{"compound": "Y₀.₆₆Zr₀.₃₄Ox glass", "method": "r²SCAN", "remark": "a learned potential made the glass", "static dielectric constant ε0": 20.7}
{"compound": "gallium indium tin oxide glass (Ga₀.₄₄In₀.₃₄Sn₀.₂₂O₁.₆₁)", "method": "r²SCAN", "remark": "a learned potential made the glass", "static dielectric constant ε0": 13.9}